## yttrium and fluorine co-doped monoclinic Hf0.5Zr0.5O2 (P21/c) with cation-site and anion-site dopant fractions of 6.25% and 3.12% respectively, stress-free, one quasi-random Hf15Zr15Y2O62F2 cell
HSE06 results
remark: not checked against measurements
mean electronic dielectric constant: 4.29

## P42/nmc Hf0.5Zr0.5O2 containing 6.25 cation% Ga, 6.25 cation% Sc and compensating vacancies on 3.12% of O sites, stress-free, one quasi-random Hf14Zr14Ga2Sc2O62 cell
HSE06 results
remark: not checked against measurements
mean electronic dielectric constant: 4.51